DFT results

Calculations on the reaction Rh(acac)(CO)2* → Rh(CH3C(O)CHC(CH2)O)(CO)2* + H* on Rh(100) (acac: acetylacetonate) with harmonic transition-state theory on RPBE//rev-vdW-DF2 yield a log10 kf(200 °C) in s⁻¹ of 9.8, a log10 kf(300 °C) in s⁻¹ of 10.5, a log10 kf(400 °C) in s⁻¹ of 10.9, a log10 of the reverse reaction rate per site in s⁻¹ at unit coverages and 300 °C of 9.7 and a log10 of the reaction probability per incident gas molecule at 300 °C of 0.0.
Calculations on the reaction CH4* → CH3* + H* on Si-terminated CoSi2(111) precovered with 5.4 CH3 per nm² (1.12 nm² cell) with harmonic transition-state theory on r2SCAN+rVV10//rev-vdW-DF2 (remark: the same calculation in rev-vdW-DF2 missed its lab check on clean surfaces' barriers; the surface itself rearranges) yield a log10 kf(200 °C) in s⁻¹ of -2.4, a log10 kf(300 °C) in s⁻¹ of -0.2, a log10 kf(400 °C) in s⁻¹ of 1.3 and a decadic logarithm of the reactive sticking coefficient at 300 °C in the absence of blocking by the layer of -11.7.
Calculations on the reaction Ir(Me-amd)(CO)2* → Ir(Me-amd)(CO)* + CO* on Ir(111) precovered with 11.2 Al per nm² (1.61 nm² cell, Me-amd: N,N'-dimethylacetamidinate) with harmonic transition-state theory on rev-vdW-DF2 (remark: this method missed its lab check on clean surfaces' barriers; the surface itself rearranges; an adsorbed state may be short-lived; the barrier may be far too high, as the path may not begin at the reactant's lowest pose; the search may have missed a lower arrangement of the layer; may be too fast, as any rise to the separated fragments isn't counted) yield a log10 kf(200 °C) in s⁻¹ of -4.8, a log10 kf(300 °C) in s⁻¹ of -1.5 and a log10 kf(400 °C) in s⁻¹ of 0.8.
Calculations on the reaction Ru(acac)2(CO)2* → Ru(acac)2(CO)* + CO* on Ru(0001) precovered with 4.4 C2H5 per nm² (1.59 nm² cell, acac: acetylacetonate) with harmonic transition-state theory on rev-vdW-DF2 (remark: this method missed its lab check on clean surfaces' barriers; the layer rearranges into a higher form than its reference, and a lower one may exist; the search may have missed a lower arrangement of the layer; may be too fast, as any rise to the separated fragments isn't counted) yield a log10 kf(200 °C) in s⁻¹ of 8.6, a log10 kf(300 °C) in s⁻¹ of 9.3 and a log10 kf(400 °C) in s⁻¹ of 9.8.
With harmonic transition-state theory on rev-vdW-DF2, we obtain for the reaction Mo(acac)2* + H* → Mo(acac)* + Hacac* on Mo(111) (Hacac: acetylacetone (enol), acac: acetylacetonate) (remark: this method missed its lab check on barriers; a much lower path may exist; only an estimate, as no saddle converged) a log10 of the forward rate constant in s⁻¹ at 200 °C, per site at unit coverages of -32.0, a log10 of the forward rate constant in s⁻¹ at 300 °C, per site at unit coverages of -24.2, a log10 of the forward rate constant in s⁻¹ at 400 °C, per site at unit coverages of -18.7 and a log10 of the reverse reaction rate per site in s⁻¹ at unit coverages and 300 °C of -15.3.
Calculations on the reaction AlH(hfac)* → Al(hfac)* + H* on Al/Cu-terminated θ-CuAl2(101) (hfac: hexafluoroacetylacetonate) with harmonic transition-state theory on optB88-vdW//rev-vdW-DF2 (remark: the same calculation in rev-vdW-DF2 missed its lab check on barriers) yield a log10 kf(200 °C) in s⁻¹ of 5.1, a log10 kf(300 °C) in s⁻¹ of 6.6, a log10 kf(400 °C) in s⁻¹ of 7.6 and a log10 of the reverse reaction rate per site in s⁻¹ at unit coverages and 300 °C of 8.9.
With harmonic transition-state theory on optB88-vdW//rev-vdW-DF2, we obtain for the dissociation step *AlH(CH3)2Cl → *AlH(CH3)Cl + *CH3 on the (110) facet of RuAl terminated by both Al and Ru (remark: the same calculation in rev-vdW-DF2 missed its lab check on barriers; only an estimate, as no saddle converged; further bonds break past the saddle) a log10 kf(200 °C) in s⁻¹ of 12.0, a log10 kf(300 °C) in s⁻¹ of 12.1, a log10 kf(400 °C) in s⁻¹ of 12.2 and a log10 of the reverse reaction rate per site in s⁻¹ at unit coverages and 300 °C of 5.5.
Calculations on the reaction Al(CH3CH(CH2)CH3)3I* + ZrI3* → Al(CH3CH(CH2)CH3)2I* + Zr(CH3CH(CH2)CH3)I3* on Al-terminated D023-ZrAl3(110) with harmonic transition-state theory on RPBE//rev-vdW-DF2 (remark: an adsorbate has partly split) yield a log10 of the forward rate constant in s⁻¹ at 200 °C, per site at unit coverages of -7.1, a log10 of the forward rate constant in s⁻¹ at 300 °C, per site at unit coverages of -3.9 and a log10 of the forward rate constant in s⁻¹ at 400 °C, per site at unit coverages of -1.7.